Simulation summary

Compound & measured & Functional & Average DOS within approximately ±0.2 eV of the Fermi level [states/eV per atom] & Average band velocity magnitude at E$_{F}$ [10⁵ m/s] & Near-E$_{F}$ spin polarization [%] & Largest atomic spin magnetic moment [μB] \\
\hline
L12 MnPd$_{3}$ & MnPd3 (tetragonal, I4/mmm): ordered moment = 4.1 μB (for Mn, 77 K) & PBEsol & 0.968 & 3.352 & -6.01 & 3.852 \\